Calculated properties

HSE06 run on interstitial O near the interface of amorphous HfO2 on amorphous InGaZnO4, 0.0 Å into the amorphous HfO2 from interface 1, bonded to 2 O at charge +2, bonded to 1 Ga + 1 Hf + 1 Zn at charge -2 (remark: one site in one model; includes a wider rearrangement of the stack; the defect moves or rebonds away from this site; this method missed its lab check; includes rebonding) finished: vertical level above valence band of amorphous InGaZnO4 (charge +1 to 0) = 3.36 eV, relaxation energy after the vertical transition (charge +1 to 0) = 2.25 eV, mass-weighted displacement ΔQ between the charge states (+1/0) = 19.6 amu^½ Å
HSE06 run on substitutional N on an O site near the amorphous Al₂O₃/amorphous InGaZnO₄ interface, site with 2 In and 2 Zn neighbors in amorphous InGaZnO₄, 1.8 Å away from interface 2 (remark: one site in one model; a metastable level; this method missed its lab check; includes rebonding) finished: vertical level above valence band of amorphous InGaZnO4 (charge 0 to +1) = 0.20 eV, relaxation energy after the vertical transition (charge 0 to +1) = 1.40 eV, mass-weighted displacement ΔQ between the charge states (+1/0) = 11.9 amu^½ Å
HSE06 run on substitutional N on an O site near the amorphous SiO₂/amorphous InGaZnO₄ interface, 6.5 Å deep in the a-InGaZnO₄ layer measured from interface 1, bonded to 1 Ga, 1 In and 1 Zn (remark: one site in one model; a metastable level; the glass itself may hold the carrier; includes a wider rearrangement of the stack; its depth differs with its charge; this method missed its lab check; includes rebonding) finished: vertical level above valence band of amorphous InGaZnO4 (charge 0 to +1) = 0.03 eV, relaxation energy after the vertical transition (charge 0 to +1) = 2.04 eV, mass-weighted displacement ΔQ between the charge states (+1/0) = 15.5 amu^½ Å